Calculated properties

crystal & space group & system & theory & remark & result \\
\hline
hydroxylated α-Al2O3(0001), with 15.3 bridging OH per nm² & - & band of the O-H stretch of hydrogen-bonded OH bonded to two Al and Ru (the lower in wavenumber of 2 such; one mode per cell) at the reacting site after the step O-H* + RuCp2 → O-Ru(C5H5)* + CpH, 1.4 nm² cell & rev-vdW-DF2 & such values missed their lab check in r2SCAN+rVV10; the product may have lower forms & harmonic wavenumber 3346 cm-1 \\
W diffusion along the Σ13 (31-40)[0001] symmetric tilt grain boundary in hcp Ru & - & - & RPBE & the same calculation in r2SCAN missed its lab check; may depend on the cell's width & migration barrier of the W interstitial or interstitialcy (along [5-720]) 2.09 eV \\
amorphous In-Ga-Zn oxide (In:Ga:Zn = 1:1:2) & - & Zn atom (bonded to 4 O; 2.24 Å from the defect) at an O vacancy (charge +2; the missing O was bonded to 1 Ga and 3 Zn; nearest metals Zn at 2.2 Å, Zn at 2.3 Å, Zn at 2.3 Å, Ga at 2.7 Å and Zn at 3.2 Å) & LAK on r2SCAN geometries & such values missed their lab check; a learned potential made the glass & quadrupole coupling C_Q of ⁶⁷Zn 48.5 MHz \\
hydrogenated amorphous carbon (a-C:H) with 36% H (modelled as C96H54) & - & reaction C=C + NH3 → C(NH2)-CH of one molecule with one C=C bond, at one 1.34 Å bond picked as typical, with the attacked C bonded to 1 H and 2 C, and the double bond's other C to 3 C at angles of 117° and 126° to the bond & r2SCAN+rVV10 & not checked against measurements; the glass is a bond-switching model & energy of the molecule beside the bond before it reacts (relative to the free gas and the empty glass) 0.62 eV \\
α-cristobalite SiO2(101) with 4.9 single silanols per nm² & - & C atom (in C5H14OSbSeSi; bonded to 3 H and Si; one of 3 alike) of the adsorbed product of the step O-Sb(OEt)2* + Se(SiMe3)2 → O-Sb(OEt)(Se(SiMe3))* + SiMe3(OEt) (earlier: Sb(OEt)3 binds at O-H and loses OEt as EtOH), coverage 0.61 per nm² & r2SCAN on r2SCAN+rVV10 geometries & the product may have lower forms; less sure, as electrons probably drifted into a level that the hole pulls down & Bader charge of C (with the core hole, counting its charge) -1.39 e; adsorbate's gain of Bader electrons with the core hole (which overstates the charge transfer) 0.08 \\
amorphous In-Ga oxide (In:Ga = 3:1) & - & O atom (bonded to 4 In; 3.86 Å from the defect) at an O vacancy (charge +2; the missing O was bonded to 4 In; nearest metals In at 2.2 Å, In at 2.4 Å, In at 2.7 Å, In at 2.7 Å and In at 3.3 Å) & r²SCAN & such values missed their lab check; a learned potential made the glass; includes a lasting rearrangement of the glass & quadrupole coupling C_Q of ¹⁷O 2.98 MHz; field-gradient asymmetry η 0.73 \\
cubic In$_{2}$O$_{3}$ & - & pair made of Al on the In site and Zr on the In site, charge +1, on the In site with 6 O at 2.18 Å and the In site with 6 O at 2.13 to 2.23 Å, atom: Zr with 6 O at 2.07 to 2.21 Å, part of the defect & r²SCAN & - & Bader charge of Zr (ground state) 2.64 e \\
gold adatom on tantalum (100) & - & - & r2SCAN+rVV10 & this method missed its lab check on barriers & hopping diffusion barrier in the easiest direction 0.612 eV \\
hydroxylated m-ZrO$_{2}$($\bar{1}$11) (2.3 terminal OH, 2.3 bridging OH and 2.3 H$_{2}$O per nm²) & - & reaction O-H* + SiH2(NEt2)2 → O-SiH2(NEt2)* + HNEt2 (first ligand exchange), surface cell area 1.33 nm² & ωB97M-V//r2SCAN+rVV10 & not checked against measurements & adsorption energy before reaction (negative if bound) -1.14 eV; reaction energy (from the separated reactants to the separated products) -1.01 eV; reaction energy (from the separated reactants to the separated products, at the best site found) -1.42 eV; reaction energy (from the separated reactants to the adsorbed products, before desorption) -1.48 eV; desorption energy of the gaseous product 0.48 eV \\
zircon (ZrSiO$_{4}$) & - & pair made of P on the Si site and Y on the Zr site, charge +1, spin 1/2, about Cs symmetry, nucleus: O with 1 Si at 1.63 Å and 2 Zr at 2.15 to 2.27 Å, 2.72 Å from the atom with the most spin, mean of 2 alike & HSE & - & principal ¹⁷O hyperfine value (smallest in size) 1.90 MHz; principal ¹⁷O hyperfine value (middle in size) 2.13 MHz; principal ¹⁷O hyperfine value (largest in size) -17.7 MHz; core-polarization part of the isotropic ¹⁷O hyperfine coupling 5.33 MHz \\
amorphous HfO2 on amorphous In3GaZn2O8 & - & Hf atom (bonded to 7 O at 2.03 to 2.30 Å; bonded to the added O; 3.2 Å into the amorphous HfO2 from the interface) at interstitial O (charge -2; 2.7 Å into the amorphous HfO2 from the interface) in a stack & r2SCAN ΔSCF on HSE06 geometries & atoms' shifts narrowly missed their lab check; one small model of the interface; includes a wider rearrangement of the stack; atoms move off their sites; the frozen core made Hf's shifts 21% too large in test molecules & core-level Hf 4f binding-energy shift (relative to the same atom without the defect) -0.66 eV \\
the gas-phase protolysis Ga(C2H5)3 + CH3SH → Ga(C2H5)2(CH3S) + C2H6 & - & - & ωB97M-V//ωB97X-D3(BJ) & - & reaction enthalpy at 298 K -114.3 kJ/mol; Gibbs energy of reaction at 100 °C and 1 bar -109.3 kJ/mol; Gibbs energy of reaction at 200 °C and 1 bar -107.8 kJ/mol; Gibbs energy of reaction at 300 °C and 1 bar -106.1 kJ/mol; Gibbs energy of reaction at 400 °C and 1 bar -104.3 kJ/mol \\
Pt(NH$_{2}$)F$_{5}$ + NH$_{3}$ → Pt(NH$_{2}$)$_{2}$F$_{4}$ + HF protolysis transition state in the gas phase & - & on the S = 1 surface & ωB97X-D3(BJ) & - & H-F distance (forming bond) 0.95 Å; H-F Mayer bond order (forming bond) 0.88 \\
zinc-blende GaAs & F-43m & Sn on As's site, charge +1, 2 unpaired electrons, no free-carrier scattering, 1e20 defects/cm³ & PBEsol (partly with r2SCAN force constants) + T-matrix and Boltzmann transport & the same calculation in r2SCAN missed its lab check on dopants that give free carriers; leaves out scattering by the defect's spin or reorientation; rough, as its electronic state depends on the k-points & mean phonon-defect scattering rate from the mass change alone (0.5 THz) 0.0055 ns⁻¹; mean phonon-defect scattering rate from the mass change alone (1 THz) 0.12 ns⁻¹; mean phonon-defect scattering rate from the mass change alone (1.5 THz) 1.5 ns⁻¹; mean phonon-defect scattering rate from the mass change alone (2 THz) 8.5 ns⁻¹; mean phonon-defect scattering rate from the mass change alone (3 THz) 4.9 ns⁻¹; mean phonon-defect scattering rate from the mass change alone (4 THz) 3.4 ns⁻¹ \\
hexagonal GaN & - & pair made of B on the Ga site and Mn on the Ga site, charge state +2, Cs symmetry & HSE06 at r2SCAN's lattice & - & mean distance from B to 3 N neighbours (for the defect's B) 1.531 Å \\
ring adsorbate cyclo[CCH$_{2}$CHCHCHCH$_{2}$CH$_{2}$CH] on θ-CuAl$_{2}$(101) (Al/Cu-terminated) & - & - & rev-vdW-DF2 & - & shortest bond from adsorbate C to surface Al 2.00 Å; shortest bond from adsorbate C to surface Cu 2.18 Å; longest C-C bond length within the adsorbate 1.54 Å \\